Computed values

With r²SCAN+rVV10, we obtain for NaCePu2Se4 [P2/m] an electrons per atom (filled shells, Se 4p) of 4.5 and a band centre from the Fermi level (filled shells, Se 4p) of -3.89 eV.
With DFT-r2SCAN, we obtain for ScHf2Rh5 [Pbam] an electrons per atom (filled shells, Sc 3d) of 1.8, a band centre from the Fermi level (filled shells, Sc 3d) of -2.59 eV, an electrons per atom (filled shells, Hf 5d) of 2.8, a band centre from the Fermi level (filled shells, Hf 5d) of -2.96 eV, an electrons per atom (filled shells, Rh 4d) of 8.3 and a band centre from the Fermi level (filled shells, Rh 4d) of -2.60 eV.
Calculations on MoIn4 [Im-3m] with DFT-r2SCAN yield an electrons per atom (filled shells, Mo 4d) of 5.7, a band centre from the Fermi level (filled shells, Mo 4d) of -1.36 eV, an electrons per atom (filled shells, In 5s) of 1.1, a band centre from the Fermi level (filled shells, In 5s) of -5.02 eV, an electrons per atom (filled shells, In 5p) of 1.8 and a band centre from the Fermi level (filled shells, In 5p) of -2.45 eV.
Calculations on CaZn3Si [Imma] with DFT-r2SCAN yield an electrons per atom (filled shells, Zn 3d) of 10, a band centre from the Fermi level (filled shells, Zn 3d) of -7.86 eV, an electrons per atom (filled shells, Si 3p) of 4.2 and a band centre from the Fermi level (filled shells, Si 3p) of -3.17 eV.
Calculations on Ag8Zn2Al [C2/m] with DFT-r2SCAN yield an electrons per atom (filled shells, Ag 4d) of 9.8, a band centre from the Fermi level (filled shells, Ag 4d) of -5.14 eV, an electrons per atom (filled shells, Zn 3d) of 10, a band centre from the Fermi level (filled shells, Zn 3d) of -7.73 eV, an electrons per atom (filled shells, Al 3p) of 2.7 and a band centre from the Fermi level (filled shells, Al 3p) of -3.46 eV.
With DFT-r2SCAN, we obtain for Sc4SiSb [P21/m] an electrons per atom (filled shells, Sc 3d) of 1.9, a band centre from the Fermi level (filled shells, Sc 3d) of -1.56 eV, an electrons per atom (filled shells, Si 3p) of 3.4, a band centre from the Fermi level (filled shells, Si 3p) of -2.55 eV, an electrons per atom (filled shells, Sb 5s) of 1.6 and a band centre from the Fermi level (filled shells, Sb 5s) of -10.20 eV.
Calculations on C10H6N2S2 [C2/c] with r²SCAN+rVV10 yield an electrons per atom (filled shells, S 3p) of 3.9 and a band centre from the valence band top (filled shells, S 3p) of -3.25 eV.
With DFT-r2SCAN, we obtain for Li2Cu2ZrSe4 [C2/m] an electrons per atom (filled shells, Cu 3d) of 9.7, a band centre from the valence band top (filled shells, Cu 3d) of -2.41 eV, an electrons per atom (filled shells, Zr 4d) of 2.8, an electrons per atom (filled shells, Se 4p) of 4.9 and a band centre from the valence band top (filled shells, Se 4p) of -3.53 eV.
With r²SCAN+rVV10, we obtain for InSb2Se3 [P-3m1] an electrons per atom (filled shells, In 5s) of 1.0, a band centre from the Fermi level (filled shells, In 5s) of -6.60 eV, an electrons per atom (filled shells, In 5p) of 1.6, an electrons per atom (filled shells, Sb 5s) of 1.9, a band centre from the Fermi level (filled shells, Sb 5s) of -9.16 eV and an electrons per atom (filled shells, Sb 5p) of 2.8.
Calculations on BiSb5 [Cc] with r²SCAN+rVV10 yield an electrons per atom (filled shells, Bi 6s) of 1.9, a band centre from the Fermi level (filled shells, Bi 6s) of -11.31 eV, an electrons per atom (filled shells, Bi 6p) of 3.0, a band centre from the Fermi level (filled shells, Bi 6p) of -3.37 eV, an electrons per atom (filled shells, Sb 5s) of 1.8 and a band centre from the Fermi level (filled shells, Sb 5s) of -9.47 eV.
Calculations on V4Rh5Pt4 [I4/m] with DFT-r2SCAN yield an electrons per atom (filled shells, V 3d) of 3.8, a band centre from the Fermi level (filled shells, V 3d) of -2.36 eV, an electrons per atom (filled shells, Rh 4d) of 8.2, a band centre from the Fermi level (filled shells, Rh 4d) of -3.14 eV, an electrons per atom (filled shells, Pt 5d) of 8.9 and a band centre from the Fermi level (filled shells, Pt 5d) of -3.97 eV.
Calculations on LaMgGa2 [Pnma] with DFT-r2SCAN yield an electrons per atom (filled shells, Ga 4p) of 2.6 and a band centre from the Fermi level (filled shells, Ga 4p) of -2.00 eV.
Calculations on Y3RhAg [C2/m] with DFT-r2SCAN yield an electrons per atom (filled shells, Y 4d) of 2.0, a band centre from the Fermi level (filled shells, Y 4d) of -1.80 eV, an electrons per atom (filled shells, Rh 4d) of 8.4, a band centre from the Fermi level (filled shells, Rh 4d) of -2.85 eV, an electrons per atom (filled shells, Ag 4d) of 9.7 and a band centre from the Fermi level (filled shells, Ag 4d) of -5.06 eV.
Calculations on C14H14Cl2HgN2O [P-1] with r²SCAN+rVV10 yield an electrons per atom (filled shells, C 2p) of 2.8, a band centre from the valence band top (filled shells, C 2p) of -5.02 eV, an electrons per atom (filled shells, O 2p) of 4.1, a band centre from the valence band top (filled shells, O 2p) of -4.96 eV, an electrons per atom (filled shells, Cl 3p) of 5.6 and a band centre from the valence band top (filled shells, Cl 3p) of -1.53 eV.
Calculations on BaCa2MoN4 [Pmn21] with DFT-r2SCAN yield an electrons per atom (filled shells, Ba 5p) of 5.9, a band centre from the valence band top (filled shells, Ba 5p) of -11.78 eV, an electrons per atom (filled shells, Mo 4d) of 4.0, a band centre from the valence band top (filled shells, Mo 4d) of -3.12 eV, an electrons per atom (filled shells, N 2p) of 4.4 and a band centre from the valence band top (filled shells, N 2p) of -1.63 eV.
With DFT-r2SCAN, we obtain for SrAu2Sn [P63/mmc] an electrons per atom (filled shells, Au 5d) of 9.8, a band centre from the Fermi level (filled shells, Au 5d) of -4.56 eV, an electrons per atom (filled shells, Sn 5s) of 1.7, a band centre from the Fermi level (filled shells, Sn 5s) of -7.34 eV, an electrons per atom (filled shells, Sn 5p) of 3.3 and a band centre from the Fermi level (filled shells, Sn 5p) of -2.85 eV.